First-principles data

[r²SCAN ΔSCF on r²SCAN+rVV10 geometries] clean AlN(10-10), surface Al atom (bonded to 3 N, and to F of the adsorbate; 0.2 Å below the adsorbate-free surface's top heavy atom; one of 2 alike) beside intact adsorbed hexafluoroacetylacetone (enol), θ = 1.08 nm⁻² (remark: its lab check passed, but had no case like this; at best metastable, as a reacted form is lower): binding energy offset of the aluminum 2p3/2 photoemission peak from the substrate's own peak = 0.79 eV, initial-state contribution to the Al 2p3/2 core-level shift relative to the substrate peak = 0.52 eV, ΔBE_final(Al 2p3/2) vs. substrate peak = 0.27 eV